Computed values

- MnAs (Pnma), -1% biaxial strain in the (001) plane: GGA-PBEsol average volume per atom 13.5 A^3/atom
- ordered Zr₀.₅Ti₀.₅O₂ (Cmmm, orthorhombic), +0.8% biaxial strain in the (100) plane: rigid-ion Morse (force field) average volume per atom 11.7 A^3/atom